| compound | symmetry | theory | alloy formation enthalpy from the I4̄ parent compounds Cu₂ZnSnS₄ and Ag₂ZnSnS₄ [meV atom⁻¹] |
|---|---|---|---|
| CuAgZnSnS₄ | No. 82 | r2SCAN+SOC | 11.48 |